DFT results

crystal	symmetry	case	functional	remark	result
Dy$_2$O$_3$ (dysprosia)	Ia-3, No. 206	substitutional lanthanum on the dysprosium site (LaDy), lattice site of multiplicity 8 and Wyckoff letter a, bonded to 6 O, bond lengths averaging 2.28 Å	r2SCAN	this charge state isn't settled	lanthanum Bader net charge at a total defect charge of +2 2.12 e
rhombohedral BaTiO3	R3m	La on Ti's site	r2SCAN	-	lanthanum Bader net charge at a total defect charge of +1 2.06 e